Calculated properties

Ba2ZnWO6 (Fm-3m), (110) surface by r²SCAN+rVV10 -> surface energy 1.19 J/m²
Li4MgHg (P-3m1, No. 164), (01-11) facet by r2SCAN -> surface energy 0.62 J/m²
V20Si4C7P (Cmm2, No. 35), (221) facet by r2SCAN -> surface energy 2.87 J/m²
Sr16Co7ScNb8O48 (Fm-3m, No. 225), (110) facet, NM calculation by r2SCAN (remark: may be polar) -> surface energy 1.74 J/m²
Nb2Ir6B (Fm-3m, No. 225), (111) facet by r2SCAN -> surface energy 2.24 J/m²
Zr5N2 (C2/c, No. 15), (311) facet by r²SCAN+rVV10 -> surface energy 2.34 J/m²
Ag2CdSiTe3Se (P1), (100) surface by r2SCAN -> surface energy 0.26 J/m²
Y6InSi2 (Immm), (211) surface by r2SCAN -> surface energy 1.20 J/m²
HfTaN (P4/nmm, No. 129), (001) facet by PBEsol -> surface energy 1.99 J/m²
Ti3Al (P63/mmc), (0001) surface by r2SCAN -> surface energy 2.18 J/m²
G-phase Ti6Ni7Al16, (331) facet, NM calculation by r2SCAN -> surface energy 2.01 J/m²
CaAl2Si6O16 (P1, No. 1), (1-10) facet by r2SCAN -> surface energy 1.43 J/m²
CeZrIn6 (P4/mmm, No. 123), (113) facet by PBEsol -> surface energy 0.94 J/m²
Ta3S4 (P63/m, No. 176), (12-30) facet by r2SCAN -> surface energy 0.95 J/m²
Pd3S8 (R-3), (10-11) surface by RPBE -> surface energy 0.08 J/m²
HfZr2C2 (C2/m, No. 12), (131) facet by r2SCAN -> surface energy 1.93 J/m²